Computed values

At the r2SCAN+rVV10 level, wurtzite AlN with O on 6.25% of the anion sites and compensating vacancies on 2.08% of the cation sites ((0001) film at +1% biaxial strain, Al47N45O3 cell, lowest unconstrained path found for polarization reversal in 48 formula units) shows a volume per cation site (at the transition state) of 21.24 Å³, a c/a ratio (at the transition state) of 1.592 and a calculated band gap (at the transition state) of 4.1 eV.
At the r2SCAN+rVV10 level, Sr-Sn co-doped wurtzite GaN with 12.5% Sr and 12.5% Sn on the cation sites (zero external stress, single Ga36Sr6Sn6N48 SQS cell, concerted ferroelectric switching via layered hexagonal geometry) shows a volume per cation site (at the transition state) of 25.01 Å³, a c/a ratio (at the transition state) of 1.389 and a calculated band gap (at the transition state) of 0.7 eV.
According to r2SCAN+rVV10, vacancy-compensated Be-doped Pca2₁ HfO2, Be on 3.12% of cation sites and vacancies on 1.56% of O sites ((001) thin film, in-plane biaxial strain -2%, one Hf31BeO63 quasirandom supercell, homogeneous ferroelectric switching with the path passing through the tetragonal polymorph) (remark: the tetragonal structure is distorted) has a volume per cation site (at the transition state) of 32.31 Å³ and a calculated band gap (at the transition state) of 4.8 eV.
According to r2SCAN+rVV10, polar orthorhombic (Pca21) HfO2 with La on 3.12% of the cation sites, Y on 3.12% of the cation sites and compensating vacancies on 1.56% of the O sites (stress-free, one quasi-random Hf30LaYO63 cell, uniform polarization reversal through the tetragonal structure) (remark: the tetragonal structure is distorted) has a volume per cation site (at the transition state) of 33.81 Å³ and a calculated band gap (at the transition state) of 4.4 eV.
At the r2SCAN+rVV10 level, zinc blende GaN with Mg on 25% of the cation sites and Mo on 8.33% of the cation sites (stress-free, one quasi-random Ga32Mg12Mo4N48 cell) shows a volume per cation site of 23.77 Å³.
At the r2SCAN+rVV10 level, vacancy-compensated La-doped Pca2₁ ZrO2, La on 6.25% of cation sites and vacancies on 1.56% of O sites (epitaxially strained to the (111) plane of the polar phase at +1% biaxial strain, in its own lowest-energy orientation, single Zr30La2O63 SQS) shows a volume per cation site of 34.95 Å³ and a mean in-plane stress (positive if tensile) of 3.2 GPa.
According to r2SCAN+rVV10, monoclinic (P21/c) ZrO2 with Al on 12.5% of the cation sites and compensating vacancies on 3.12% of the O sites (clamped to the polar phase's (111) plane at +2% biaxial strain, in its own lowest orientation, one quasi-random Zr28Al4O62 cell) has a volume per cation site of 33.44 Å³ and a mean in-plane stress (positive if tensile) of 1.2 GPa.
At the r2SCAN+rVV10 level, polar Pca2₁ Hf0.5Zr0.5O2 with cation-site Al and anion-site Cl fractions of 6.25% and 3.12% respectively (cell and ions relaxed to zero stress, single Hf15Zr15Al2O62Cl2 SQS cell) shows a volume per cation site of 33.98 Å³ and a mean polar displacement of the anions from their fluorite sites of 0.238 Å.
According to r2SCAN+rVV10, vacancy-compensated Ca-doped Pca2₁ Hf0.75Zr0.25O2, Ca on 6.25% of cation sites and vacancies on 3.12% of O sites (fully relaxed, one Hf23Zr7Ca2O62 SQS, lowest unconstrained polarization switching pathway found for 32 f.u.) has a volume per cation site (at the transition state) of 33.32 Å³ and a calculated band gap (at the transition state) of 4.1 eV.
At the r2SCAN+rVV10 level, beryllium and titanium co-doped zinc blende AlN, 16.7 at.% Be and 16.7 at.% Ti on the cation sublattice (cell and ions relaxed to zero stress, single Al32Be8Ti8N48 SQS cell) shows a volume per cation site of 20.54 Å³.
At the r2SCAN+rVV10 level, w-ZnO with 2.08% Ce and 2.08% compensating vacancies on the cation sublattice (cell and ions relaxed to zero stress, single Zn46CeO48 SQS cell) shows a volume per cation site of 23.43 Å³, a c/a ratio of 1.622 and a mean internal parameter u of 0.3761.
At the r2SCAN+rVV10 level, polar Pca2₁ Hf0.5Zr0.5O2 with cation-site Al and anion-site H fractions of 6.25% and 3.12% respectively (cell and ions relaxed to zero stress, single Hf15Zr15Al2O62H2 SQS cell) shows a volume per cation site of 33.15 Å³ and a mean polar displacement of the anions from their fluorite sites of 0.243 Å.
According to r2SCAN+rVV10, polar orthorhombic (Pca21) HfO2 with Y on 6.25% of the cation sites and Nb on 6.25% of the cation sites ((001) film at +2% biaxial strain, one quasi-random Hf28Y2Nb2O64 cell, lowest unconstrained path found for polarization reversal in 32 formula units) has a volume per cation site (at the transition state) of 34.54 Å³ and a calculated band gap (at the transition state) of 3.7 eV.
According to r2SCAN+rVV10, polar orthorhombic (Pca21) ZrO2 with Zn on 3.12% of the cation sites and compensating vacancies on 1.56% of the O sites ((111) film at -2% biaxial strain, one quasi-random Zr31ZnO63 cell, uniform polarization reversal with the polar and spacer layers swapping roles) has a volume per cation site (at the transition state) of 33.55 Å³ and a calculated band gap (at the transition state) of 4.0 eV.
According to r2SCAN+rVV10, polar orthorhombic (Pca21) HfO2 with Gd on 12.5% of the cation sites and F on 6.25% of the anion sites (stress-free, one quasi-random Hf28Gd4O60F4 cell, uniform polarization reversal with oxygen crossing the cation planes, through Pbcm) (remark: 4f levels left out) has a volume per cation site (at the transition state) of 33.55 Å³ and a calculated band gap (at the transition state) of 4.7 eV.
According to r2SCAN+rVV10, polar o-phase ZrO2 (Pca2_1) doped with Sr on 3.12% of cation sites, with 1.56% of the O sites vacant for charge compensation and a further 3.12% vacant uncompensated (stress-free, single Zr31SrO61 special quasirandom structure, collective polarization reversal through the nonpolar tetragonal intermediate) has a volume per cation site (at the transition state) of 34.12 Å³ and a calculated band gap (at the transition state) of 1.4 eV.